First-principles data

- amorphous InGaZnO4 of low density (4.75 g/cm³), Ga atom (bonded to 4 O; 3.32 Å from the defect) at an O vacancy holding two H (charge +2; as one H on metal and a hydroxyl; the missing O was bonded to 1 Ga and 2 Zn; nearest metals Ga at 1.8 Å, Zn at 2.5 Å, Zn at 2.8 Å, In at 3.1 Å and Ga at 3.7 Å): r2SCAN (remark: not checked against measurements; a learned potential made the glass; without the cell's charged background, about 0.2 eV higher per unit of positive charge; with the core hole its sign may differ) initial-state Ga 1s binding energy relative to the average for gallium in the defect-free film 0.87 eV, Ga 1s binding energy shift in the initial-state approximation, relative to the same atom without the defect 0.21 eV
- amorphous phase of In-Ga-Zn-O with 1:3:2 cation stoichiometry, Ga atom (bonded to 5 O; 3.57 Å from the defect) at interstitial H (charge -1; as H on metal; nearest metals Zn at 1.6 Å, Ga at 2.2 Å, Zn at 2.7 Å, Ga at 2.9 Å and In at 3.0 Å): r2SCAN (remark: not checked against measurements; a learned potential made the glass; usually not the lowest form at this charge; without the cell's charged background, about 0.2 eV higher per unit of positive charge; with the core hole its sign may differ) initial-state Ga 1s binding energy relative to the average for gallium in the defect-free film 0.10 eV, Ga 1s binding energy shift in the initial-state approximation, relative to the same atom without the defect 0.11 eV
- amorphous phase of In-Ga-Zn-O with 1:2:1 cation stoichiometry, Ga atom (neighbours O at 1.82, 1.85, 1.89 and 2.02 Å; nearest metal Ga at 2.80 Å; 2.25 Å from the defect) at an O vacancy (charge +2; the missing O was bonded to 2 Ga and 1 Zn; nearest metals Zn at 2.2 Å, Ga at 2.3 Å, Ga at 2.6 Å, Zn at 3.3 Å and Zn at 3.5 Å): r2SCAN (remark: not checked against measurements; a learned potential made the glass; without the cell's charged background, about 0.2 eV higher per unit of positive charge; with the core hole its sign may differ) initial-state Ga 1s binding energy relative to the average for gallium in the defect-free film 1.20 eV, Ga 1s binding energy shift in the initial-state approximation, relative to the same atom without the defect 1.02 eV
- a-InGaO (In:Ga = 1:2), Ga atom (bonded to 6 O; 3.71 Å from the defect) at an O vacancy holding one H (charge -1; as H on metal; the missing O was bonded to 2 In and 1 Ga; nearest metals Ga at 1.5 Å, In at 2.0 Å, In at 2.4 Å, Ga at 3.0 Å and Ga at 3.4 Å): r2SCAN (remark: not checked against measurements; a learned potential made the glass; metals trap two of the electrons, and in HSE06 such forms are almost never as stable as charge +1; without the cell's charged background, about 0.2 eV higher per unit of positive charge; with the core hole its sign may differ) initial-state Ga 1s binding energy relative to the average for gallium in the defect-free film -0.41 eV, Ga 1s binding energy shift in the initial-state approximation, relative to the same atom without the defect 0.00 eV